With DFT (r2SCAN), we obtain for a Sn atom occupying a Ge lattice site (Sn<sub>Ge</sub>) in C1 Ge3 Y5 (space group P6<sub>3</sub>/mcm, No. 193) (x_Sn = 8.33%) a lattice parameter along the a axis of 8.510 Å, a c lattice constant of 6.523 Å, an average distance from the dopant site to its 7 nearest neighbors of 3.157 Å and a ΔV<sub>atom</sub>/V<sub>atom</sub> of 1.061 %.
With DFT (PBEsol), we obtain for a Ta atom occupying a Mo lattice site (Ta<sub>Mo</sub>) in Mo1 O5 V1 (space group P4/n, No. 85) (substitution level 1/4) a lattice parameter along the a axis of 6.585 Å, a c lattice constant of 4.464 Å, an average distance from the dopant site to its 4 nearest neighbors of 1.843 Å and a ΔV<sub>atom</sub>/V<sub>atom</sub> of 0.945 %.
With DFT (r2SCAN), we obtain for a Sn atom occupying an In lattice site (Sn<sub>In</sub>) (site 3 of 5) in In5 P2 Sb3 (space group Cm, No. 8) (substitution level 1/15) a lattice parameter along the a axis of 7.762 Å, a cell length b of 4.480 Å, a c lattice constant of 18.30 Å, an average distance from the dopant site to its 4 nearest neighbors of 2.689 Å and a ΔV<sub>atom</sub>/V<sub>atom</sub> of 0.592 %.
With DFT (r2SCAN), we obtain for Sr2Pt4AlGe3 (space group P-4m2) a lattice parameter along the a axis of 4.351 Å and a c lattice constant of 10.35 Å.
Calculations on Al4 Cu1 Ti5 (space group P4/mmm, No. 123) with DFT (PBEsol) yield a lattice parameter along the a axis of 2.791 Å, a c lattice constant of 19.71 Å, a ρ<sub>calc</sub> of 4.444 g cm⁻³, an average nearest-neighbor distance ⟨d<sub>NN</sub>⟩ of 2.754 Å and a smallest interatomic separation of 2.667 Å.
Calculations on a Ta atom occupying a Ge lattice site (Ta<sub>Ge</sub>) in alpha-PbO2-type GeO<sub>2</sub> (x_Ta = 12.5%) with DFT (r2SCAN) yield a lattice parameter along the a axis of 4.409 Å, a cell length b of 5.392 Å, a c lattice constant of 4.858 Å, an average distance from the dopant site to its 6 nearest neighbors of 1.991 Å and a ΔV<sub>atom</sub>/V<sub>atom</sub> of 5.445 %.
Calculations on a Zn atom occupying a Ga lattice site (Zn<sub>Ga</sub>) (next to 6 Ga, 1 Ni and 6 Pd) in Ga4 Ni1 Pd3 (space group R3, No. 146) (x_Zn = 6.25%) with DFT (r2SCAN) yield a lattice parameter along the a axis of 6.884 Å, a c lattice constant of 8.272 Å, an average distance from the dopant site to its 13 nearest neighbors of 2.766 Å and a ΔV<sub>atom</sub>/V<sub>atom</sub> of -0.155 %.
With DFT (r2SCAN), we obtain for an I atom occupying a Te lattice site (I<sub>Te</sub>) (site 2 of 4) in S2 Sb6 Te7 (space group C2/m, No. 12) (substitution level 1/21) a lattice parameter along the a axis of 21.44 Å, a cell length b of 4.289 Å, a c lattice constant of 14.26 Å, an average distance from the dopant site to its 6 nearest neighbors of 3.345 Å and a ΔV<sub>atom</sub>/V<sub>atom</sub> of 1.520 %.
Calculations on an As atom occupying a P lattice site (As<sub>P</sub>) in Ba2 P2 Sc1 (space group C2/c, No. 15) (substitution level 1/12) with DFT (r2SCAN) yield a lattice parameter along the a axis of 9.693 Å, a cell length b of 13.09 Å, a c lattice constant of 6.588 Å, an average distance from the dopant site to its 2 nearest neighbors of 2.677 Å and a ΔV<sub>atom</sub>/V<sub>atom</sub> of 0.551 %.
Calculations on La4GeSb (space group P21/m) with DFT (r2SCAN) yield a lattice parameter along the a axis of 6.940 Å, a cell length b of 6.618 Å, a c lattice constant of 9.068 Å, a ρ<sub>calc</sub> of 6.321 g cm⁻³, an average nearest-neighbor distance ⟨d<sub>NN</sub>⟩ of 3.107 Å and a lattice parameter β (conventional cell) of 108.9 degrees.
Calculations on Cu1 Mg3 Si2 Y3 (space group P-62m, No. 189) with DFT (r2SCAN) yield a lattice parameter along the a axis of 7.190 Å and a c lattice constant of 4.266 Å.
With DFT (PBEsol), we obtain for Co2AgS4 (space group I41/amd) a lattice parameter along the a axis of 6.784 Å and a c lattice constant of 9.590 Å.
Measurements on Al2 Tb1 (Fd-3m) find a = 7.867 Å (Cu2Mg type). Calculations on Al2 Tb1 (space group Fd-3m, No. 227) with DFT (PBEsol) yield a lattice parameter along the a axis of 7.775 Å.
With HSE06+D3, we obtain for Ga1 In1 Se1 Te1 (space group P3m1, No. 156) a lattice parameter along the a axis of 4.049 Å, a c lattice constant of 8.593 Å, a ρ<sub>calc</sub> of 5.324 g cm⁻³, an average nearest-neighbor distance ⟨d<sub>NN</sub>⟩ of 2.626 Å and a mean interlayer spacing ⟨d⟩ of 8.592 Å.
Calculations on a Bi atom occupying a Ti lattice site (Bi<sub>Ti</sub>) in brannerite UTi<sub>2</sub>O<sub>6</sub> (substitution level 1/8) with DFT (PBEsol) yield a lattice parameter along the a axis of 10.21 Å, a cell length b of 3.750 Å, a c lattice constant of 6.839 Å, an average distance from the dopant site to its 6 nearest neighbors of 2.274 Å and a ΔV<sub>atom</sub>/V<sub>atom</sub> of 3.894 %.
With DFT (r2SCAN), we obtain for a Cl atom occupying a P lattice site (Cl<sub>P</sub>) in P1 Sc1 Sr1 (space group P4/nmm, No. 129) (substitution level 1/8) a lattice parameter along the a axis of 4.174 Å, a c lattice constant of 9.839 Å, an average distance from the dopant site to its 4 nearest neighbors of 2.732 Å and a ΔV<sub>atom</sub>/V<sub>atom</sub> of -0.002 %.